{"compound": "Ga3ZnIr4Ca2", "space_group": "P-4m2", "method": "HSE06", "volume per atom [A^3/atom]": 18.1}